At the ωB97M-V//ωB97X-D3(BJ) level, the gas-phase dissociative electron attachment e⁻ + Zn(NHtBu)2 → Zn(NHtBu) + NHtBu⁻ (remark: not checked against measurements) shows an E_th (thermochemical, 0 K) of 2.70 eV. According to ωB97M-V//ωB97X-D3(BJ), the gas-phase dissociative ionization e⁻ + AsMe → As⁺ + CH3 + 2 e⁻ (remark: not checked against measurements; an atom's spin-orbit lowering may be too small) has an E_th (thermochemical, 0 K) of 12.01 eV. According to r2SCAN+rVV10, tetragonal P42/nmc Hf0.5Zr0.5O2 co-doped with Gd on 6.25% of cation sites and F on 3.12% of anion sites (stress-free, one quasi-random Hf15Zr15Gd2O62F2 cell) has an effective coordination number around Gd of 7.6, an average bond length of Gd of 2.329 angstrom, an effective coordination number around Hf of 6.4, an average bond length of Hf of 2.129 angstrom, an effective coordination number around Zr of 6.8 and an average bond length of Zr of 2.158 angstrom. At the r2SCAN+rVV10 level, a surface Ru atom (bonded to 6 Al and 4 Ru, and to 2 C and Co of the adsorbate; 0.2 Å above the adsorbate-free surface's top heavy atom) beside intact adsorbed Co(CO)3(NO) on clean RuAl(110) (coverage 1.00 per nm²) (remark: at best metastable, as a reacted form is lower) shows a r(Ru_surf–Co_ads) of 2.57 angstrom. According to HISS, the O-site F dopant in a-InGaZnO4 (at an O site originally bonded to Zn at 1.97 Å, Ga at 2.01 Å, In at 2.11 Å, In at 2.54 Å, Fermi level at the conduction band minimum, against ½F2 and ½O2) (remark: a learned potential made the glass; not checked against measurements; one site in one model; includes a lasting rearrangement of the glass; a lower form of another sort isn't counted) has an E_form, charge state -1 of 0.24 eV. At the ωB97M-V//ωB97X-D3(BJ) level, the gas-phase dissociation CoBr⁺ → Co⁺ + Br (remark: not checked against measurements; the double hybrid and the other functionals disagree; includes a large, rough spin-orbit shift) shows a fragmentation energy at 0 K of 2.18 eV. At the PBEsol + transition-state theory with r2SCAN vibrations level, interstitial Ru in Ru2Si (space group Pnma) (remark: the same calculation in r2SCAN missed its lab check on diffusion in compounds; its lowest form is Ru on Si's site plus Si interstitial) shows a log10(D_defect,b / cm² s⁻¹) at 300 °C of -12.4. According to r2SCAN+rVV10//rev-vdW-DF2, the dissociation of adsorbed CHCHCHCHC into adsorbed CCHCHCHC and H on Rh(111) (remark: not checked against measurements; the slab's lower magnetic state isn't used) has a surface reaction energy ΔE, each adsorbate in its own cell of -0.30 eV.